Within PET-OMat-S (machine-learned potential), monoclinic Pd3Zn8 [C2/m, #12] (remark: without LO-TO splitting) is found to have an ω_max(Γ) of 192 cm-1. tetragonal Ta2CrRu [P4/mmm, #123] was studied in HISS (remark: without LO-TO splitting), where its ω_max(Γ) equals 334 cm-1.